Calculated properties

At the r²SCAN+U level, LiGdMg₂Mo₆O₁₆ [#156] shows a bulk modulus of 147 GPa.
At the r²SCAN+U level, NbV₂O₆ [#7] shows a bulk modulus of 196 GPa.